compound; functional; remark; result
H in Cu with 2 ppm Ca at 130 °C; VASP (PBEsol); -; "Em 0.410 eV; binding energy to the trapping centre 0.172 eV; log₁₀ of the effective diffusivity D_eff in m²/s -11.46; log10 of the permeability P in mol m^-1 s^-1 Pa^-0.5 -15.18"
H in Rh doped with 10 ppm Ir under +1 GPa at T = 135 °C; DFT-PBE; positive pressure is hydrostatic tension; "Em 0.472 eV; binding energy to the trapping centre -0.0124 eV"